CdZn3S4 (Cm), (010) surface, 5.8 Å film by hybrid DFT (HSE06) => ionisation energy 6.79 eV
Rb2Cd2OSe2 (C2/m), (010) surface, 10.6 Å film by r2SCAN+D4 => ionisation energy 4.78 eV
SnSi₆C(010) surface (Cm), 7.3 Å film by HSEsol => ionisation energy 4.76 eV
sodium titanium oxide Na₂TiO₃, (001)-oriented slab, about 8 Å thick, with K for the outermost Na by optB86b-vdW => ionisation energy 4.19 eV
Rb₂PoBr₆(111) surface (Fm3̄m), 18.7 Å film by DFT (r2SCAN) => ionisation energy 6.68 eV
AgBS₂, (100)-oriented slab, about 13 Å thick (on the ordered crystal's own axes), with Te for the outermost S by DFT (r2SCAN) => ionisation energy 5.32 eV
magnesium zirconium nitride MgZrN₂ (I4₁/amd), (101) slab, 4.0 Å film by DFT (LDA) => ionisation energy 4.60 eV
CuGe₂As₃(100) surface (Imm2), 4.0 Å film by DFT (PBEsol) => ionisation energy 4.71 eV
zirconium tin selenide ZrSn₂Se₆ (P3̄1m), two-dimensional structure, 1 layer by DFT (LDA) => ionisation energy 6.30 eV
tin germanide SnGe₄ (I4₁/a), (101) slab, 9.9 Å film, hydrogen-capped by DFT (r2SCAN) => ionisation energy 4.71 eV
GaAl₄P₄As(100) surface (Imm2), 7.8 Å film by hybrid DFT (HSE06) => ionisation energy 6.11 eV
strontium zirconium selenide SrZrSe₃ (Pnma), (010) slab, 7.9 Å film by hybrid DFT (HSE06) => ionisation energy 5.87 eV
intermetallic Sr₂AuBi, (110)-oriented slab, about 8 Å thick, with As for the outermost Bi by optB88-vdW => ionisation energy 3.16 eV
Cs2CuAuCl2Br4 (I4/mmm), (100) surface, 14.9 Å film by SCAN+rVV10 => ionisation energy 6.02 eV
TlPS3 (Immm), (110) surface, 10.2 Å film by optB88-vdW => ionisation energy 5.83 eV
LaVNiP2 (I-4m2), (100) surface, 7.6 Å film by DFT (r2SCAN) => ionisation energy 3.86 eV
rubidium scandium telluride RbScTe₂ (R3̄m), (112̄0) slab, 10.6 Å film by TASK => ionisation energy 4.13 eV
HgZn2S3 (Imm2), (100) surface, 7.8 Å film by DFT (r2SCAN) => ionisation energy 6.17 eV
barium strontium sulfide Ba₂SrS₃ (P3̄m1), (101̄0) slab, 11.4 Å film by AM05 => ionisation energy 3.11 eV
laurionite-type BaHOCl(010) surface, 11.9 Å film by r2SCAN+rVV10 => ionisation energy 5.82 eV
strontium aluminum telluride SrAl₂Te₄ (P4/nbm), (101) slab, 7.7 Å film by hybrid DFT (HSE06) => ionisation energy 5.83 eV
Ga₂PSb(112̄0) surface (P3m1), 10.2 Å film by DFT (r2SCAN) => ionisation energy 4.97 eV
alpha-cristobalite GeO₂(001) surface (P4₁2₁2), 10.8 Å film by hybrid DFT (HSE06) => ionisation energy 9.18 eV
magnesium zirconium oxide MgZrO₃ (R3̄), (101̄1) slab, 8.8 Å film by HISS => ionisation energy 8.04 eV